| compound | case | functional | remark | result |
|---|---|---|---|---|
| OH-terminated amorphous SiO2 (4.1 OH nm⁻²) | band of the Si-O stretch of OH bonded to Si (mixed with the motion of the slab's own bonds; 3 modes per cell) at the reacting site before the step O-H* + SiH3(NiPr2) → O-SiH3* + HNiPr2, lateral cell size 1.5 nm² | r²SCAN+rVV10 | not checked against measurements; one small patch, and a learned potential made the glass | surface-normal component of the infrared intensity per cell 190 km/mol |
| clean Si(001)-2×1 | band of the antisymmetric Si-C stretch of C bonded to four Si (mixed with the motion of the slab's own bonds; twist of SiH2 bonded to C and Si; one mode per cell) at the reacting site after the step Si2H6(g) → Si2H5* + H* (at the two atoms of one dimer (bare Si and bare C)), 2.4 nm² cell | DFT (PBEsol) | not checked against measurements; the product may have lower forms; less sure, as it couples to atoms that were held | surface-normal component of the infrared intensity per cell 0.0 km/mol |
| β-Si3N4(0001) with surface densities of 6.0 nm⁻² for NH2 and 6.0 nm⁻² for NH | band of the wag of NH2 bonded to two Si (one mode per cell) at the reacting site before the step N-MoF5* + NH3 → N-MoF4(NH2)* + HF (earlier: MoF6 binds at N-H and loses F as HF; one surface proton had also moved), lateral cell size 1.5 nm² | DFT (PBEsol) | not checked against measurements | surface-normal component of the infrared intensity per cell 9.3 km/mol |
| bare monoclinic HfO2(-111) | band of the antisymmetric deformation of CH3 bonded to Si (6 modes per cell) at the reacting site after the step SiMe3(NMe2) → SiMe3* + NMe2*, 1.3 nm² cell | rev-vdW-DF2 | not checked against measurements; the product may have lower forms | surface-normal component of the infrared intensity per cell 3.3 km/mol |
| Ge(100)-(2×1):H,OH (one of each per dimer, OH at the same end of every dimer in a row) | band of the O-H stretch of OH bonded to Ge (2 modes per cell) at the reacting site after the step O-H* + MoO2Cl2 → O-MoO2Cl* + HCl, lateral cell size 1.3 nm² | DFT (PBEsol) | not checked against measurements; the product may have lower forms; rough, from few k-points | absolute IR intensity A per cell (E ∥ surface, both directions summed) 22 km/mol |
| AlN(10-10) with NH2 and H coadsorbed one per site on all first-layer Al and N atoms respectively | band of the umbrella of CH3 bonded to N (mixed with the antisymmetric deformation of CH3 bonded to N; 6 modes per cell) at the reacting site after the step N-H* + Hf(NMe2)4 → N-Hf(NMe2)3* + HNMe2, lateral cell size 0.9 nm² | r²SCAN+rVV10 | not checked against measurements; noisy force constants; the product may have lower forms | surface-normal component of the infrared intensity per cell 0.9 km/mol |